DFT results

With HSEsol, we obtain for Y4Co2NiGa in Pmm2 (remark: doubtful: it includes the strain energy of another functional's geometry) an E_mix (ref. Y4Co3Ga and Y4Ni3Ga, both Pmm2) of 122.8 meV per atom.